First-principles data

OH-terminated amorphous SiO₂ (4.1 OH nm⁻²), band of the umbrella of CH3 bonded to N (mixed with the antisymmetric deformation of CH3 bonded to Si; 2 modes per cell) at the reacting site before the step O-H* + O-SiMe2(NMe2)* → (O)2SiMe2* + HNMe2 (earlier: SiMe2(NMe2)2 binds at O-H and loses NMe2 as HNMe2), 1.5 nm² cell / r²SCAN+rVV10 (remark: such values missed their lab check in r2SCAN+rVV10; one small patch, and a learned potential made the glass) / harmonic wavenumber (intensity-weighted mean) 1443 cm-1 / harmonic wavenumber with D in place of H 1082 cm-1